Formula, Symmetry, Functional, Energy of mixing from GaAlTe3 and GaAlSe3 in the Cc structure [meV/atom]
Al₂Ga₂Te₅Se, P1, r²SCAN, 4.822